{"compound": "a-HfO2 with a surface OH coverage of 6.7 per nm²", "system": "trichloro(cyclopentadienyl)hafnium adsorbed on a full inhibitor layer of butanethiol (bound by BuSH + OH* → C4H9S* + H2O; 3.3 per nm²), less one molecule per cell,, 1.19 nm² surface unit cell", "method": "r²SCAN+rVV10", "remark": "one patch of a glass that a learned potential made", "nearest-neighbor distance from the molecule's Cl to surface Hf [Å]": 2.77, "nearest-neighbor distance from the molecule's Hf to surface O [Å]": 2.06, "Δz of the precursor's Hf from the undisturbed layer's top heavy atom, positive above it [Å]": -0.2, "net molecular charge in the adsorbed state (Bader partitioning) [e]": -0.07}
{"compound": "clean (100) surface of TiN", "system": "MoCl5 adsorbed on a full inhibitor layer of 1,2-ethanedithiol (bound by ethanedithiol → C2H5S2* + ½ H2; 3.4 per nm²), less one molecule per cell,, A = 1.78 nm², P = 10 Pa", "method": "transition-state theory on rev-vdW-DF2//r²SCAN+rVV10", "remark": "not checked against measurements; the reference layer relaxed to a lower form; with estimated vibrations", "log10 of the equilibrium fractional coverage of the molecular (non-dissociated) precursor state at 400 °C, ignoring its reactions": 0.0}
{"compound": "W(110) (clean surface)", "system": "reaction MoCl5 → MoCl5* (between the inhibitors) at a full inhibitor layer of C6H6 (bound by C6H6 → C6H5* + ½ H2; 2.7 per nm²), A = 1.48 nm², P = 10 Pa", "method": "transition-state theory on r²SCAN+rVV10", "remark": "not checked against measurements; each molecule is taken to wait as the bound ion; from a constrained structure, not a true saddle; the adsorbed precursor is ionized, so this holds only at about one per cell; the inhibitors move aside, over an unknown barrier; the top may be a constrained point on the way into the layer; the top may be too high; with estimated vibrations", "log₁₀ of the Arrhenius prefactor for the surface reaction starting from the adsorbed state, in s⁻¹, at 400 °C": 11.8, "log10 of the forward rate constant from the adsorbed state (s⁻¹) at 400 °C": 4.6}
{"compound": "dried a-SiO2 with strained, exposed Si sites and 1.4 free OH/nm²", "system": "reaction Hf(MeCp)2Me(OMe) → Hf(MeCp)2(OMe)* + Me* (opening one of the surface's Si-O bonds; Hf(MeCp)2Me(OMe) = methoxo(methyl)bis(methylcyclopentadienyl)hafnium), 1.45 nm² surface unit cell", "method": "HSE06-D3(BJ)//r²SCAN+rVV10", "remark": "not checked against measurements; one patch of a glass that a learned potential made; the slab has a lower form", "ΔE, separated reactants → adsorbed products, annealed surface [eV]": -3.61}
{"compound": "Cu(111) (clean surface)", "system": "reaction Ru(EtCp)2 → Ru(EtCp)* + EtCp* (Ru(EtCp)2 = bis(ethylcyclopentadienyl)ruthenium) at a full inhibitor layer of 1,2-ethanedithiol (bound by ethanedithiol → C2H5S2* + ½ H2; 6.1 per nm²), 1.48 nm² surface unit cell", "method": "r²SCAN+rVV10", "remark": "not checked against measurements; a surface atom is drawn up, over an unknown barrier; from a constrained structure, not a true saddle", "apparent barrier (transition state vs. separated reactants) [eV]": 2.65, "transition-state energy relative to the adsorbed state [eV]": 3.39}
{"compound": "Ru(0001) (clean surface)", "system": "RuO4 adsorbed on a full inhibitor layer of butanethiol (bound by BuSH → C4H9S* + ½ H2; 5.7 per nm²), less one molecule per cell,, 1.57 nm² surface unit cell", "method": "r²SCAN+rVV10", "nearest-neighbor distance from the molecule's O to surface Ru [Å]": 1.99, "Δz of the precursor's Ru from the undisturbed layer's top heavy atom, positive above it [Å]": -3.4, "net molecular charge in the adsorbed state (Bader partitioning) [e]": -1.18}